orthorhombic Mg2FeGaAl2O8 in C2221 was studied in Boltzmann equation in r2SCAN+U (remark: without scattering by spins), where its ratio of the best direction's lattice thermal conductivity to the worst's at 300 K by the Boltzmann equation in r2SCAN+U equals 1.05, its lattice thermal conductivity in r2SCAN+U at 300 K in the worst direction equals 31.7 W/(m K) and its mean lattice thermal conductivity at 300 K by the Boltzmann equation in r2SCAN+U equals 32.19 W/(m K). monoclinic CuHg3O4 in C2/c was studied in Boltzmann equation in r2SCAN+U (remark: without scattering by spins), where its ratio of the best direction's lattice thermal conductivity to the worst's at 300 K by the Boltzmann equation in r2SCAN+U equals 2.60, its lattice thermal conductivity in its worst direction at 300 K by the Boltzmann equation in r2SCAN+U equals 1.68 W/(m K) and its mean lattice thermal conductivity in r2SCAN+U at 300 K equals 2.68 W/(m K). orthorhombic FeAlTiO5 in Cmc21 was studied in Boltzmann equation in r2SCAN+U (remark: without scattering by spins), where its ratio of the best direction's lattice thermal conductivity to the worst's at 300 K by the Boltzmann equation in r2SCAN+U equals 1.26, its lattice thermal conductivity in its worst direction at 300 K by the Boltzmann equation in r2SCAN+U equals 9.63 W/(m K) and its mean lattice thermal conductivity at 300 K by the Boltzmann equation in r2SCAN+U equals 10.63 W/(m K). monoclinic BaCuAs2O7 in P21/c was studied in Boltzmann equation in r2SCAN+U (remark: without scattering by spins), where its ratio of the best direction's lattice thermal conductivity to the worst's at 300 K by the Boltzmann equation in r2SCAN+U equals 2.21, its lattice thermal conductivity in its worst direction at 300 K by the Boltzmann equation in r2SCAN+U equals 1.07 W/(m K) and its mean lattice thermal conductivity in r2SCAN+U at 300 K equals 1.90 W/(m K). Within Boltzmann equation in r2SCAN+U, HfVO3 in Cmcm (remark: without scattering by spins) is found to have a ratio of the best direction's lattice thermal conductivity to the worst's at 300 K by the Boltzmann equation in r2SCAN+U of 2.29, a lattice thermal conductivity in its worst direction at 300 K by the Boltzmann equation in r2SCAN+U of 11.65 W/(m K) and a mean lattice thermal conductivity in r2SCAN+U at 300 K of 19.9 W/(m K). monoclinic HfV2O6 in C2/m was studied in Boltzmann equation in r2SCAN+U (remark: without scattering by spins), where its ratio of the best direction's lattice thermal conductivity to the worst's at 300 K by the Boltzmann equation in r2SCAN+U equals 1.87, its lattice thermal conductivity in its worst direction at 300 K by the Boltzmann equation in r2SCAN+U equals 4.74 W/(m K) and its mean lattice thermal conductivity in r2SCAN+U at 300 K equals 7.02 W/(m K). cubic Mg3NiO4 in Pm-3m was studied in Boltzmann equation in r2SCAN+U (remark: without scattering by spins), where its ratio of the best direction's lattice thermal conductivity to the worst's at 300 K by the Boltzmann equation in r2SCAN+U equals 1.00 and its mean lattice thermal conductivity in r2SCAN+U at 300 K equals 38.1 W/(m K). monoclinic MgMnF4 in P2/c was studied in Boltzmann equation in r2SCAN+U (remark: without scattering by spins), where its ratio of the best direction's lattice thermal conductivity to the worst's at 300 K by the Boltzmann equation in r2SCAN+U equals 1.19, its lattice thermal conductivity in its worst direction at 300 K by the Boltzmann equation in r2SCAN+U equals 5.73 W/(m K) and its mean lattice thermal conductivity in r2SCAN+U at 300 K equals 6.10 W/(m K). Within Boltzmann equation in r2SCAN+U, trigonal WMo2O6 in P321 (remark: without scattering by spins) is found to have a ratio of the best direction's lattice thermal conductivity to the worst's at 300 K by the Boltzmann equation in r2SCAN+U of 1.12, a lattice thermal conductivity in its worst direction at 300 K by the Boltzmann equation in r2SCAN+U of 17.13 W/(m K) and a mean lattice thermal conductivity in r2SCAN+U at 300 K of 18.5 W/(m K). Within Boltzmann equation in r2SCAN+U, rhombohedral Mg3Ni3MnO8 in R-3m (remark: without scattering by spins) is found to have a ratio of the best direction's lattice thermal conductivity to the worst's at 300 K by the Boltzmann equation in r2SCAN+U of 1.29, a lattice thermal conductivity in its worst direction at 300 K by the Boltzmann equation in r2SCAN+U of 12.03 W/(m K) and a mean lattice thermal conductivity in r2SCAN+U at 300 K of 13.2 W/(m K). Within Boltzmann equation in r2SCAN+U, orthorhombic copper niobate (remark: without scattering by spins) is found to have a ratio of the best direction's lattice thermal conductivity to the worst's at 300 K by the Boltzmann equation in r2SCAN+U of 1.53, a lattice thermal conductivity in r2SCAN+U at 300 K in the worst direction of 3.40 W/(m K) and a mean lattice thermal conductivity at 300 K by the Boltzmann equation in r2SCAN+U of 4.47 W/(m K).